DFT results

Crystal; Case; Method; Remark; Defect level (0/-2) above EV of 4H-SiC [eV]
O vacancy with added 2 F near the interface of SiO2 on the polar faces of 4H-SiC; 0.7 Å into the amorphous SiO2 from interface 2, the C face, (000-1), of 4H-SiC against SiO2; HISS; "one site in one model; its depth differs with its charge; the same calculation in HSE06 missed its lab check"; 2.97